* clean Si(100)-p(2×2) buckled-dimer surface after addition of 6.8 Cl atoms per nm², recoil ejection of SiCl from the surface, SiCl group with 3 Si–Si bonds to the solid and its Si at 1.94 Å below the outermost atom, launched as a whole with 9.526 eV along the outward normal, 1.18 nm² surface cell, T = 0 K, single trajectory: r2SCAN molecular dynamics spin magnetic moment within the atom-centered spheres of the SiCl at 9.72 fs into the trajectory 0.00 μ_B, spin magnetic moment within the atom-centered spheres of the SiCl at 20.2 fs into the trajectory 0.00 μ_B, spin magnetic moment within the atom-centered spheres of the SiCl at 33.85 fs into the trajectory 0.00 μ_B, spin magnetic moment within the atom-centered spheres of the SiCl at 50.62 fs into the trajectory 0.00 μ_B, spin magnetic moment within the atom-centered spheres of the SiCl at 69.29 fs into the trajectory 0.00 μ_B, spin magnetic moment within the atom-centered spheres of the SiCl at 91.63 fs into the trajectory 0.00 μ_B